When Al<sub>3</sub>As<sub>2</sub>InP<sub>2</sub> (Pmm2) (ε = +1.6% along [100], all other strain components zero) is calculated with DFT (PBE), the calculated bandgap is 1.31 eV.

When a sheet of CdSnI4 is calculated with DFT (PBE), the E<sub>f</sub> is -0.69 eV per atom.

When Al<sub>2</sub>As<sub>3</sub>Ga (I-4m2) ([001] axis strained uniaxially by +2%) is calculated with PBEsol+D3(BJ), the electron band mass is 0.32 m_0.

When a freestanding sheet of HfS<sub>3</sub>SeV (at the lattice parameters of HfSnS<sub>3</sub>Se) is calculated with HSE06 hybrid DFT, the magnetic moment per atom is 0.17 μ_B/atom.

We ran DFT (PBEsol) on CuPS2 (Amm2) and found that its E<sub>f</sub> is 0.08 eV per atom.

We ran optB88-vdW on O<sub>4</sub>SiTi (Cmmm) and found that its lowest zone-center optical phonon frequency (negative if imaginary) is 109.2 cm⁻¹.

We ran DFT (PBEsol) on AgLiNa<sub>6</sub>S<sub>4</sub> (C2/m) (+1% (010) biaxial strain) and found that its strain energy E<sub>s</sub> is 0.701 meV atom⁻¹ and its mean in-plane stress σ<sub>∥</sub> (positive = tensile) is 0.534 GPa.

When a freestanding sheet of CdI<sub>2</sub> is calculated with HSE06 hybrid DFT, the VBM depth below vacuum is 7.10 eV.